First-principles data

hydroxylated α-cristobalite SiO2(101) (single silanols, 4.9 OH/nm²), Hf atom (in C12H30HfN3; bonded to 3 N, and to 2 O of the surface) of the adsorbed product of the step O-H* + Hf(NEt2)4 → O-Hf(NEt2)3* + HNEt2, adsorbate coverage of 0.61 per nm²
functional: PBEsol ΔSCF on r2SCAN+rVV10 geometries
remark: not checked against measurements; the product may have lower forms; less sure for a transition metal in a compound
core-level Hf 4f7/2 binding-energy shift (relative to Hf bonded to 4 N in gaseous Hf(NEt2)4): 0.78 eV

bare m-HfO2(-111) surface, surface Hf atom (bonded to 6 O, and to F of the adsorbate; 1.1 Å below the adsorbate-free surface's top heavy atom) beside intact adsorbed hexafluoroacetylacetone (enol), adsorbate coverage of 0.76 per nm²
functional: PBEsol ΔSCF on r2SCAN+rVV10 geometries
remark: its lab check passed, but had no case like this; at best metastable, as a reacted form is lower; less sure for a transition metal in a compound
core-level Hf 4f7/2 binding-energy shift (relative to the substrate's own line): 0.14 eV